DFT results

| Formula | Space group | Functional | net magnetic moment μ [μ_B/atom] |
|---|---|---|---|
| AlMg2Si2 | P-3m1 | r2SCAN | 0.00 |
| Bi2Ca3O2Sr | Fmm2 | rev-vdW-DF2 | 0.00 |